Simulation summary

When Hf6Sn2Ge (P-62m, #189) is calculated with DFT-PBEsol, the density of states within about 0.2 eV of the Fermi level is 0.349 states/eV per atom, the shear modulus (Hill average) is 68.39 GPa, the Young's modulus (Hill average) is 174.6 GPa, the elastic constant C11 is 227.3 GPa, the elastic constant C12 is 85.66 GPa and the elastic constant C13 is 95.84 GPa.

When HgCoC4N4S4 (C2) is calculated with PBEsol+U, the largest spin moment on one atom is 2.680 μB.

We ran DFT-r2SCAN on the (010) surface of Cd5Se3Te2 (R3m) (6.6 Å film) and found that its ionization energy is 5.71 eV.

When Hf6Zr2N (Fm-3m, #225) is calculated with DFT-r2SCAN, the lattice constant a is 9.010 Å.

When CrPt2Ni (P4/mmm, #123) is calculated with DFT-HSE06, the density of states within about 0.4 eV of the Fermi level is 0.492 states/eV per atom, the spin polarisation near the Fermi level is 7.09 %, the shear modulus (Hill average) is 107.2 GPa, the Young's modulus (Hill average) is 271.7 GPa, the elastic constant C11 is 381.0 GPa and the elastic constant C12 is 59.54 GPa.

When CsRbK2Cl4 (P2/m) is calculated with r²SCAN+rVV10, the calculated widest gap near the Fermi level is 5.427 eV and the calculated gap between filled and empty levels is 5.427 eV.

When the neutral V_Pd defect (next to 2 In, 2 La and 8 Pd) in LaPd6In (P4/mmm, #123) (32-atom supercell, elemental reference states) is calculated with DFT-r2SCAN, the formation energy is 1.15 eV.

When the (11-20) surface of KGeVCl6 (P312) (6.5 Å film) is calculated with DFT-HSE06, the calculated band gap is 3.17 eV.

We ran r²SCAN+D3(BJ) on a 2D sheet of 2H-WS2 (4-layer) and found that its mean distance to the nearest neighbour is 2.406 Å, its height between the outermost atoms is 21.77 Å and its mean spacing of the layers is 6.215 Å.

When the (11-20) face of Pb2SnS2Se (P-3m1, #164) (8.4 Å thin film) is calculated with DFT-HSE06, the mean distance to the nearest neighbour is 2.696 Å, the distance between the film's outermost nuclei is 6.671 Å and the shortest distance between two atoms is 2.602 Å.

We ran DFT-PBEsol on the neutral Cu_Al defect (site 1 of 6) in Ru2Ni3CuAl6 (P4mm, #99) (48-atom supercell, elemental reference states) (remark: doubtful) and found that its formation energy is 2.25 eV.

We ran PET-OMat-S (machine-learned potential) on Ta2WCo12 (I4/m) and found that its elastic constant C44 is 138.4 GPa, its highest zone-centre vibration of the computed cell is 252.3 cm⁻¹, its energy of mixing from TaCo4 and WCo4 in the I4/m structure is -0.820 meV/atom, its Poisson's ratio (Hill average) is 0.294, its longitudinal speed of sound in a polycrystal is 5.239 km/s and its transverse speed of sound in a polycrystal is 2.829 km/s.

When Cs2MoOF5 (I4mm) is calculated with DFT (LDA), the largest spin moment on one atom is 0.789 μB.

When TaRhNi2 (P4/mmm, #123) is calculated with r²SCAN+rVV10, the calculated band gap is 0.00 eV.

When the neutral V_O defect in hexagonal LaH3O3 (28-atom supercell, elemental reference states) is calculated with DFT-r2SCAN, the formation energy is 4.06 eV.

We ran DFT (LDA) on BaCaZn (I4mm, #107) and found that its elastic constant C13 is 20.73 GPa, its elastic constant C33 is 36.36 GPa, its elastic constant C44 is 17.93 GPa, its Poisson's ratio (Hill average) is 0.263, its longitudinal speed of sound in a polycrystal is 3.361 km/s and its transverse speed of sound in a polycrystal is 1.907 km/s.

We ran DFT-r2SCAN on the Sn_In defect in Bi2Te3-type In2Te3 (1 in every 14 substituted) and found that its density of states within about 0.4 eV of the Fermi level is 0.305 states/eV per atom.

We ran DFT (LDA) on Ca substituting for Cr (12-fold site) in Cr23C6 (Fm-3m) (1 in 23) (remark: doubtful: it includes the strain energy of another functional's geometry) and found that its substitution energy is 2.60 eV.

When Fe2RuB3 (R32, #155) is calculated with PET-OMat-S (machine-learned potential), the bulk modulus is 293 GPa.

When Ir2W2PO9 (Cm) (far pair) is calculated with DFT-HSE06 (remark: doubtful: it includes the strain energy of another functional's geometry), the interaction energy of the pair (negative for attraction) is 0.810 eV.

When the neutral V_La defect in La2FeAlO6 (I4/m, #87) (calculated in a cell of 40 atoms) is calculated with WC (remark: not the ground state), the net spin moment of the cell is 17 μB and the largest spin moment on one atom is 3.440 μB.

When the C_B defect in CaPt3B (P-6m2, #187) (1 in every 6 substituted) is calculated with DFT-HSE06, the density of states within about 0.4 eV of the Fermi level is 0.174 states/eV per atom.

When the O_C defect in TiTa2C2 (C2/c, #15) (1 in every 12 substituted) is calculated with BEEF-vdW, the density of states within about 0.4 eV of the Fermi level is 0.496 states/eV per atom.

When the (1 0 0) face of CoCu3Al5 (I-4m2, #119) (4.0 Å thin film) is calculated with DFT-PBEsol, the density of states within about 0.2 eV of the Fermi level is 0.573 states/eV per atom and the largest spin moment on one atom is 0.000 μB.